When Mo1 Nb2 O8 [Cmm2, orthorhombic] (2.5 GPa) is calculated with GW (G₀W₀@r2SCAN), the calculated Eg is 2.47 eV.